DD-r2SCAN run on tetragonal SrTiO3, point defect Au(Ti), N↑ − N↓ equivalent to 0 μB at q = -1 and 1 μB at q = -2 (remark: one charge is never the lowest (negative U); depends on the cell's size; may include a distortion of the host itself; such values missed their lab check) finished: vertical photoionization energy (electron release from charge -2) = 2.34 eV, vertical emission energy if radiative (hole capture at charge -2) = 1.41 eV
HSE06 run on cubic Y2O3 [Ia-3, cubic], point defect Vac(Y), Y sublattice position coordinated by 6 O atoms, mean separation 2.28 Å, total spin magnetization 2 μB (charge state +1), 1 μB (charge state 0) (remark: the host also self-traps holes; such energies were too low in their lab check) finished: vertical photoionization energy (hole release from charge +1) = 2.22 eV
HISS run on AlN (aluminum nitride), point defect P(Al), N↑ − N↓ equivalent to 0 μB at q = +2 and 1 μB at q = +1 (remark: one charge is never the lowest (negative U); such values missed their lab check) finished: vertical photoionization energy (electron release from charge +1) = 3.32 eV, vertical emission energy if radiative (hole capture at charge +1) = 3.30 eV
HISS run on ordered Hf0.5Zr0.5O2 [Pc, monoclinic], (H(i) + Al(Zr)) complex, N↑ − N↓ equivalent to 0 μB at q = 0 and 1 μB at q = -1 (remark: one charge is never the lowest (negative U); such values missed their lab check) finished: vertical photoionization energy (electron release from charge -1) = 1.55 eV
r2SCAN run on α-quartz SiO2 [P3221], Tc on Si's site, net spin 4 μB at charge -1 and 3 μB at charge -2 (remark: such energies were too low in their lab check) finished: vertical photoionization energy (electron release from charge -2) = 1.47 eV, vertical emission energy if radiative (hole capture at charge -2) = 5.14 eV
DD-r2SCAN run on bixbyite In2O3 [Ia-3], interstitial F, net spin 1 μB at charge 0 and 0 μB at charge -1 (remark: the host also self-traps holes; such values missed their lab check) finished: vertical photoionization energy (hole release from charge 0) = 3.31 eV
r2SCAN run on InGaZnO4 [P2/m], W on In's site next to interstitial O, with its cations ordered, on the In site with 6 O neighbours at a mean 2.19 Å, net spin 0 μB at charge +1 and 1 μB at charge 0, in a metastable form at charge +1 (remark: one charge would lose its carrier to a band; such energies were too low in their lab check) finished: vertical photoionization energy (electron release from charge 0) = 0.74 eV, vertical emission energy if radiative (hole capture at charge 0) = 1.05 eV
DD-r2SCAN run on 4H-SiC [P63mc, hexagonal], (F(C) + C(Si)) complex, Si_h–C_k site pair, total magnetization 1 μ_B (q = 0) and 0 μ_B (q = -1) (remark: such values missed their lab check) finished: vertical photoionization energy (electron release from charge -1) = 1.12 eV, vertical emission energy if radiative (hole capture at charge -1) = 2.38 eV
HISS run on rutile GeO2 [P42/mnm, tetragonal], point defect Os(Ge), N↑ − N↓ equivalent to 2 μB at q = 0 and 1 μB at q = -1 (remark: such values missed their lab check) finished: vertical photoionization energy (electron release from charge -1) = 1.55 eV, vertical emission energy if radiative (hole capture at charge -1) = 3.49 eV
DD-r2SCAN run on alpha-Al2O3 [R-3c], Ta on Al's site, net spin 1 μB at charge -3 and 0 μB at charge -4, in a metastable form at charge -4 (remark: one charge is never the lowest (negative U); such values missed their lab check) finished: vertical photoionization energy (electron release from charge -4) = 2.08 eV, vertical emission energy if radiative (hole capture at charge -4) = 8.07 eV
HSE06 run on monoclinic HfO2 [P21/c], vacancy of O next to interstitial H, on the O site with 3 Hf neighbours at a mean 2.08 Å, net spin 0 μB at charge +1 and 1 μB at charge 0 (remark: one charge is never the lowest (negative U); such energies were too low in their lab check) finished: vertical photoionization energy (electron release from charge 0) = 1.39 eV
r2SCAN run on ZnO (zinc oxide), point defect Ir(Zn), N↑ − N↓ equivalent to 2 μB at q = +1 and 3 μB at q = 0 (remark: one charge would lose its carrier to a band; such energies were too low in their lab check) finished: vertical photoionization energy (electron release from charge 0) = 0.87 eV, vertical emission energy if radiative (hole capture at charge 0) = 0.39 eV
HISS run on zinc blende Si0.5Ge0.5 [F-43m, cubic], (Vac(Si) + B(Si)) complex, atomically ordered alloy, net magnetization 1 μB/cell (q = -2), 0 μB/cell (q = -3) (remark: the spin is unsure; the same atoms are lower as another defect; a lower electronic state was found; the pair isn't bound at some charges; such values missed their lab check) finished: vertical photoionization energy (electron release from charge -3) = 0.20 eV, vertical emission energy if radiative (hole capture at charge -3) = 1.15 eV
HSE06 run on GaN (gallium nitride), (F(i) + P(N)) complex, N↑ − N↓ equivalent to 0 μB at q = +1 and 1 μB at q = 0 (remark: one charge is never the lowest (negative U); such energies were too low in their lab check) finished: vertical photoionization energy (electron release from charge 0) = 3.05 eV, vertical emission energy if radiative (hole capture at charge 0) = 0.17 eV
r2SCAN run on 2H-WSe2 [P63/mmc], vacancy of Se, net spin 0 μB at charge 0 and 1 μB at charge -1 (remark: such energies were too low in their lab check) finished: vertical photoionization energy (electron release from charge -1) = 0.22 eV, vertical emission energy if radiative (hole capture at charge -1) = 0.86 eV, vertical photoionization energy (hole release from charge 0) = 1.07 eV
r2SCAN run on β-Ga2O3 [C2/m, monoclinic], point defect Se(O), O sublattice position coordinated by 4 Ga atoms, mean separation 2.01 Å, total spin magnetization 1 μB (charge state +5), 0 μB (charge state +4) (remark: it has rearranged away from the named sites; one charge is never the lowest (negative U); an unsure charge correction; one charge would lose its carrier to a band; the host also self-traps holes; such energies were too low in their lab check) finished: vertical photoionization energy (hole release from charge +5) = 1.12 eV